Calculated properties

NiGaO3 (P63/mmc) (+1% biaxial strain in the (11-20) plane) was studied in LDA, where its net moment equals 0.2 μB per atom.